First-principles data

* amorphous HfO2 with 6.7 OH/nm², reaction C8H18O3P* + H2O → OctPO3H2 + OH* at a full inhibitor layer of octylphosphonic acid (bound by OctPO3H2 + OH* → PC8H17O3* + H* + H2O; 5.0 per nm²), 1.19 nm² cell, gas at 10 Pa: transition-state theory on HSE06-D3(BJ)//r2SCAN+rVV10 (remark: r2SCAN+rVV10 missed its lab check on layers' densities and losses; one patch of a glass that a learned potential made; other bonds change too; with estimated vibrations) Arrhenius activation energy for product desorption into the gas phase at 250 °C 1.36 eV, lg(k_des/s⁻¹) for gaseous product desorption, T = 250 °C 9.3
* amorphous SiO2 with 4.1 OH/nm², reaction O-H* + MoO2Cl2 → O-MoO2Cl* + HCl at a full inhibitor layer of octylphosphonic acid (bound by OctPO3H2 + OH* → PC8H18O3* + H2O; 4.1 per nm²), less one molecule per cell,, 1.45 nm² cell: HSE06-D3(BJ)//r2SCAN+rVV10 (remark: not checked against measurements; one patch of a glass that a learned potential made; the reference layer relaxed to a lower form; the slab has a lower form; the top may be a constrained point on the way into the layer) apparent activation energy relative to the separated reactants -0.26 eV
* clean TiN (100) facet, reaction [CH3S]* + Mo(CO)6 → [CH3S]Mo(CO)5* + CO at a full inhibitor layer of methanethiol (bound by MeSH → CH3S* + ½ H2; 6.2 per nm²), 1.78 nm² cell, gas at 10 Pa: transition-state theory on rev-vdW-DF2//r2SCAN+rVV10 (remark: not checked against measurements; from a constrained structure, not a true saddle; with estimated vibrations) log10 of the net rate per site in s⁻¹ at 150 °C, for this reaction in the absence of competing ones -17.9, log10 of the net rate per site in s⁻¹ at 250 °C, for this reaction in the absence of competing ones -14.9, log10 of the net rate per site in s⁻¹ at 350 °C, for this reaction in the absence of competing ones -12.8
* bare W(110), reaction MoCl5 → MoCl5* (between the inhibitors) at a full inhibitor layer of 1-octanethiol (bound by OctSH → C8H17S* + ½ H2; 6.1 per nm²), less one molecule per cell,, 1.48 nm² cell, gas at 10 Pa: transition-state theory on r2SCAN+rVV10 (remark: not checked against measurements; from a constrained structure, not a true saddle; the adsorbed precursor is ionized, so this holds only at about one per cell; the inhibitors move aside, over an unknown barrier; the top may be a constrained point on the way into the layer; with estimated vibrations) log10 of the net rate per site in s⁻¹ at 250 °C, for this reaction in the absence of competing ones 4.1, log10 of the net rate per site in s⁻¹ at 400 °C, for this reaction in the absence of competing ones 3.9, log10 of the net rate per site in s⁻¹ at 550 °C, for this reaction in the absence of competing ones 3.3